Simulation summary

## orthorhombic lanthanum platinum selenide (La₄PtSe₃) (Cmmm)
PBEsol results
E_f: -1.76 eV/atom